First-principles data

DFT (LDA) predicts that the (100) surface of CaZrIr2Al (I-4m2) (4.2 Å film) (remark: doubtful) has a density of states within about 0.2 eV of the Fermi level of 0.738 states/eV per atom.
SOGGA predicts that Ru2AlP (Cmcm) has a density of states within about 0.2 eV of the Fermi level of 0.358 states/eV per atom.
DFT (PBEsol) predicts that the (110) surface of NbAu2Ag (P4/mmm, no. 123) (6.1 Å film) has a density of states within about 0.2 eV of the Fermi level of 0.670 states/eV per atom.
AM05 gives the (010) surface of Y3Co2Sn3 (C2/m, no. 12) (8.6 Å film) a density of states within about 0.2 eV of the Fermi level of 0.913 states/eV per atom.
SCAN+rVV10 gives the (111) surface of Rh6Al2B (Fm-3m, no. 225) (18.0 Å film) a density of states within about 0.2 eV of the Fermi level of 0.651 states/eV per atom.
DFT (LDA) predicts that the (100) surface of CrIr2Rh (Ama2, no. 40) (8.5 Å film) (remark: doubtful) has a density of states within about 0.2 eV of the Fermi level of 1.152 states/eV per atom, a spin polarisation near the Fermi level of 4.30 % and a largest spin moment on one atom of 1.937 μB.
hybrid DFT (HSE06) predicts that Mg3Y3Au2Ga (P-62m, no. 189) (remark: doubtful) has a density of states within about 0.2 eV of the Fermi level of 0.509 states/eV per atom.
optB88-vdW predicts that a nanosheet of PdNb2S6 (C2/m, no. 12) (1 layer) has a density of states within about 0.2 eV of the Fermi level of 0.171 states/eV per atom.